Q: What does r2SCAN give for a (100)-oriented CaPd2Zn2 surface [#139] (6.1 Å thin film)?
A: The WF is 3.9 eV.

Task: estimate the PBEsol result for a (010)-oriented Ca3Al2Si2 surface [#71] (6.7 Å thin film).
Answer: WF 3.4 eV